According to PBEsol, ScInN2 [No. 12] has a static k value of 42.5.